Computed values

polar o-phase (Pca21) Hf₀.₅Zr₀.₅O₂ (111) film with 5 layers of metal ions and vacuum on both sides, spontaneous polarization along c, Hf and Zr on alternating atomic planes, 2:1 Cl-for-O exchange, 1 O replaced per 45 Å² of each surface; r²SCAN+rVV10 (remark: not checked against measurements; includes the effect of the field from its faces' net charge; it may have no barrier to the lower form; only metastable); surface excess energy per unit area, averaged over the top and bottom surfaces and referenced to the crystal and free HCl and H₂O at 0 K 0.965 J/m^2; E_form referenced to monoclinic P21/c bulk and free molecular HCl and H₂O at 0 K 312.1 meV per cation; surface reaction energy for HCl on the bare film, per O swapped for 2 Cl with H₂O eliminated (negative if downhill) -1.975 eV; E_rel with respect to the lowest minimum located for this film 12 meV per cation